Calculated properties

Within r²SCAN, neutral silicon on the germanium site (site 4 of 7) in trigonal SnGe7Si4 (P3m1, no. 156) (48-site supercell) is found to have a theoretical gap between the highest occupied and lowest unoccupied levels of 0.000 eV.
A neutral silicon vacancy (site 1 of 6) in trigonal ordered Sn0.125Si0.375Ge0.5 (P3m1, no. 156) (48-site supercell) was studied in PBE, where its theoretical gap between the highest occupied and lowest unoccupied levels equals 0.000 eV.
Within WC, neutral antimony on the arsenic site in monoclinic Ga3AsSb2 (Cm, no. 8) (30-site supercell) is found to have a theoretical gap between the highest occupied and lowest unoccupied levels of 0.000 eV.
An indium dopant on a tin site (site 2 of 2) in trigonal ordered Sn0.25Ge0.75 (P3m1, no. 156) (12.5% In-doped) was studied in BLYP, where its theoretical gap between the highest occupied and lowest unoccupied levels equals 0.000 eV.
Within PBEsol, a neutral gallium vacancy (site 3 of 4) in rhombohedral Ga6As5Sb (R3, no. 146) (24-site supercell) is found to have a theoretical gap between the highest occupied and lowest unoccupied levels of 0.000 eV.
Within HSE06@PBE, a nitrogen dopant on an oxygen site (site 3 of 3) in monoclinic MgSiO3 (C2/m, no. 12) (1 of 18 replaced) is found to have a theoretical gap between the highest occupied and lowest unoccupied levels of 2.676 eV, a net spin magnetic moment per cell of 1 μ_B and a largest local magnetic moment (spin contribution) of 0.279 μ_B.
A neutral aluminum vacancy in cubic ordered Al0.75Ga0.25P (P-43m, no. 215) (32-site supercell) was studied in HSE06, where its theoretical gap between the highest occupied and lowest unoccupied levels equals 0.581 eV.
Ga4As3Sb (R3m) was studied in LDA, where its theoretical gap between the highest occupied and lowest unoccupied levels equals 0.000 eV.
Al2NP (P3m1) was studied in PBE+D4, where its theoretical gap between the highest occupied and lowest unoccupied levels equals 0.000 eV.
Neutral germanium on the tin site in monoclinic Sn2GeSe6 (C2/m, no. 12) (27-site supercell) was studied in PBEsol+D3, where its theoretical gap between the highest occupied and lowest unoccupied levels equals 0.000 eV.
An antimony dopant on a tin site in orthorhombic CdZnSnO4 (Pmma, no. 51) (1 of 4 replaced) was studied in PBE+D3, where its theoretical gap between the highest occupied and lowest unoccupied levels equals 0.000 eV.
Within rVV10, an antimony dopant on a bismuth site (site 2 of 2) in tetragonal YScPt2Bi2 (P-4m2, no. 115) (1 of 8 replaced) is found to have a theoretical gap between the highest occupied and lowest unoccupied levels of 0.000 eV.
Within rev-vdW-DF2, oxygen at a substitutional site (site 1 of 2) in graphite (C) (P6_3/mmc, no. 194) (1 of 36 replaced) is found to have a theoretical gap between the highest occupied and lowest unoccupied levels of 0.000 eV.
Within PBEsol, rhombohedral YInTeSe (R3m, no. 160) is found to have a theoretical gap between the highest occupied and lowest unoccupied levels of 0.000 eV.
A silicon dopant on a gallium site (site 1 of 5) in orthorhombic InGa5PSb5 (Pmm2, no. 25) (20% Si-doped) was studied in WC+SOC, where its theoretical gap between the highest occupied and lowest unoccupied levels equals 0.000 eV.
A neutral silicon vacancy (site 1 of 9) in monoclinic ordered Ge0.25Si0.75 (Cm, no. 8) (36-site supercell) was studied in HSEsol (remark: doubtful: the moment doesn't fit the electron count, so bands are partly filled on this k-mesh), where its theoretical gap between the highest occupied and lowest unoccupied levels equals 0.000 eV, its net spin magnetic moment per cell equals 0.506 μ_B and its largest local magnetic moment (spin contribution) equals 0.121 μ_B.
Within HSE06@PBE, a neutral silicon vacancy in monoclinic In2Si2O7 (C2/m, no. 12) (33-site supercell) is found to have a theoretical gap between the highest occupied and lowest unoccupied levels of 1.982 eV, a net spin magnetic moment per cell of 4 μ_B and a largest local magnetic moment (spin contribution) of 0.621 μ_B.
Within PBEsol, a nitrogen dopant on an oxygen site in cuprite-type Ag2O (1 of 8 replaced) is found to have a theoretical gap between the highest occupied and lowest unoccupied levels of 0.000 eV.
A neutral silicon vacancy (site 6 of 6) in tetragonal SnSi11 (P-4m2, no. 115) (24-site supercell) was studied in HSE06, where its theoretical gap between the highest occupied and lowest unoccupied levels equals 0.000 eV.
I substituting for S (next to 1 Pt and 2 Zr) in a sheet of ZrPtS2Se2 (8.33% I) was studied in LDA, where its theoretical gap between the highest occupied and lowest unoccupied levels equals 0.071 eV.
An indium dopant on a germanium site (site 2 of 2) in trigonal ordered Sn0.5Ge0.25Si0.25 (P3m1, no. 156) (1 of 8 replaced) was studied in PBE, where its theoretical gap between the highest occupied and lowest unoccupied levels equals 0.000 eV.
A cadmium dopant on an indium site (site 3 of 5) in monoclinic In5GaP2As4 (Pm, no. 6) (1 of 10 replaced) was studied in PBEsol+D3(BJ), where its theoretical gap between the highest occupied and lowest unoccupied levels equals 0.000 eV.
Within r2SCAN+rVV10, a lead dopant on a gallium site in orthorhombic InGaAsSb (Pmm2, no. 25) (1 of 8 replaced) is found to have a theoretical gap between the highest occupied and lowest unoccupied levels of 0.000 eV.
Within AM05, rhombohedral LiGaSe2 (R3m, no. 160) is found to have a theoretical gap between the highest occupied and lowest unoccupied levels of 0.000 eV.
Within HSE06, the neutral chlorine self-interstitial in rhombohedral CdCl2 (R-3m, no. 166) (48-site supercell) is found to have a theoretical gap between the highest occupied and lowest unoccupied levels of 2.010 eV, a net spin magnetic moment per cell of 1 μ_B and a largest local magnetic moment (spin contribution) of 0.458 μ_B.
Neutral lithium at an interstitial site in trigonal CdZn5O6 (P3m1, no. 156) (36-site supercell) was studied in PBE, where its theoretical gap between the highest occupied and lowest unoccupied levels equals 0.000 eV.
Within PBEsol, trigonal BaTlSiH (P3m1, no. 156) is found to have a theoretical gap between the highest occupied and lowest unoccupied levels of 0.180 eV.
Within LDA, trigonal SnGe3Si8 (P3m1, no. 156) is found to have a theoretical gap between the highest occupied and lowest unoccupied levels of 0.090 eV.
Within PBEsol, neutral carbon at an interstitial site in rhombohedral CrAsBr (R3m, no. 160) (24-site supercell) is found to have a theoretical gap between the highest occupied and lowest unoccupied levels of 0.000 eV.
Within HSE06, Ni substituting for Zn (site 2 of 2) in MgZn2O3 (Cmc21) (1 in 8) is found to have a theoretical gap between the highest occupied and lowest unoccupied levels of 2.576 eV, a net spin magnetic moment per cell of 2 μ_B and a largest local magnetic moment (spin contribution) of 1.682 μ_B.
A neutral tungsten vacancy (site 1 of 3) in orthorhombic ordered W0.75Mo0.25Te2 (Pmm2, no. 25) (24-site supercell) was studied in vdW-DF-C09, where its theoretical gap between the highest occupied and lowest unoccupied levels equals 0.000 eV.
Within AM05, monoclinic TiSn3S4Se4 (Cm, no. 8) is found to have a theoretical gap between the highest occupied and lowest unoccupied levels of 0.116 eV.